Simulation summary

1. ordered ScMg₀.₅Zn₁.₅ (P4/mmm): DFT-r2SCAN states at the Fermi level per eV per atom of its element (Sc 3d) 1.04, states at the Fermi level per eV per atom of its element (Zn 3d) 0.012